First-principles data

1. Ti$_{4}$ZrSe$_{10}$ (P-3m1, No. 164), neutral V$_\text{Ti}$ (site 1 of 2), supercell size: 45 atoms, reference: pure elements: rVV10 formation energy 5.48 eV
2. Sr2BeP2 (Cmc21), neutral Li interstitial, 30-atom cell, from the pure elements: DFT-HSE06 (remark: doubtful: it includes the strain energy of another functional's geometry) formation energy 0.18 eV